Calculated properties

Formula, Symmetry, Case, Functional, Calculated bandgap [eV]
trigonal CoNi3Cu2, P3m1, +1.2% [11-20] uniaxial strain, PBEsol+DMFT, 0.00
tetragonal Tl2NbO3F, I4mm, -1.5% [100] uniaxial strain, M06-2X, 5.87
HfTa2Pt2S10, C2/m, -, r2SCAN, 0.00
tetragonal HfZrAg, I4mm, -, SG4, 0.00